HSE06 predicts that Mg2Co3Ga (P63/mmc) (remark: doubtful: it includes the strain energy of another functional's geometry) has an enthalpy of formation of -0.20 eV per atom. LDA predicts that orthorhombic SrCu2O3 (#65) has a D(E) averaged from about 0.4 eV below to about 0.4 eV above EF of 0.296 states/eV per atom.